{"compound": "Zn11In3", "space_group": "Immm", "method": "r2SCAN meta-GGA", "n(Zn 3d) per atom summed over filled states": 10, "DOS-weighted average of E − EF over occupied Zn 3d states [eV]": -7.74, "n(In 5s) per atom summed over filled states": 1.7, "DOS-weighted average of E − EF over occupied In 5s states [eV]": -5.14, "n(In 5p) per atom summed over filled states": 2.8, "DOS-weighted average of E − EF over occupied In 5p states [eV]": -3.76}
{"compound": "UTcS3", "space_group": "Pnma", "method": "r2SCAN meta-GGA", "electronic density of states at the Fermi level N(EF) [per eV per atom]": 0.45}
{"compound": "Cs2VSeS2", "space_group": "C2/m", "method": "r2SCAN+rVV10", "electron DOS effective mass [m0]": 3.9, "conduction-band effective DOS at room temperature [per cm³]": 1.9e+20, "ΔE to next CB [eV]": 0.42, "effective mass of a hole (m*h) [m0]": 5.4, "density of states effective mass of holes [m0]": 8.4, "effective density of states at the valence band edge at room temperature [per cm³]": 6.1e+20}
{"compound": "BaPd6In12", "space_group": "R-3m", "method": "r2SCAN meta-GGA", "spectral width of the hyperbolic regime [eV]": 0.00, "mean imaginary part of the interband dielectric function from 800 to 2500 nm": 58}
{"compound": "ZrVCo2", "space_group": "Pnma", "method": "r2SCAN meta-GGA", "average Bader charge of Zr [e]": 1.45, "average Bader charge of V [e]": 0.74, "average Bader charge of Co [e]": -1.10}
{"compound": "CeScSi3", "space_group": "Cmcm", "method": "r2SCAN meta-GGA", "magnetic moment per atom [μB per atom]": 0.00}
{"compound": "Rb2Ag2TiSe4", "space_group": "C222", "method": "r2SCAN + SOC", "energy separation of the spin-split valence bands [meV]": 16, "spin splitting of the conduction band [meV]": 0.00, "spin-splitting parameter α of the conduction band [eV Å]": 0.06}
{"compound": "LaY14In", "space_group": "Amm2", "method": "r2SCAN meta-GGA", "La 5d partial density of states at the Fermi level per eV per La atom": 0.82, "La 4f partial density of states at the Fermi level per eV per La atom": 0.11, "Y 4d partial density of states at the Fermi level per eV per Y atom": 0.79, "In 5s partial density of states at the Fermi level per eV per In atom": 0.021, "In 5p partial density of states at the Fermi level per eV per In atom": 0.40}
{"compound": "C11H14O5", "space_group": "P2_1", "method": "r2SCAN+rVV10 shifted to the HSE06 gap", "direct absorption onset at α = 1 μm⁻¹ [eV]": 4.67, "theoretical absorption threshold measured from the band-gap energy [eV]": 0.00, "direct absorption onset at α = 10 μm⁻¹ [eV]": 4.98, "direct-transition absorption coefficient α(589 nm) [per μm]": 0.00, "photovoltaic efficiency limit of a 0.5 μm film from direct optical transitions [%]": 0.0}
{"compound": "Ti6AlGe3", "space_group": "Cmcm", "method": "r2SCAN meta-GGA", "minimum Al–Ge interatomic distance [angstrom]": 2.49, "minimum Ti–Ge interatomic distance [angstrom]": 2.56}
{"compound": "Cs3Sm2AcTe6", "space_group": "C2/m", "method": "r2SCAN+rVV10", "electron effective mass me* at 5° from the (001) normal [m0]": 0.64, "me* perpendicular to that axis [m0]": 0.44}
{"compound": "ZrMoFe", "space_group": "Amm2", "method": "r2SCAN meta-GGA", "ħω_p [eV]": 1.94, "r.m.s. Fermi speed [×10⁵ m/s]": 1.78, "ρ·λ [×10⁻¹⁶ Ω m²]": 25.5, "ħω_p,min [eV]": 1.46, "largest principal plasma frequency [eV]": 2.47, "resistivity × MFP along the best axis [×10⁻¹⁶ Ω m²]": 16.0}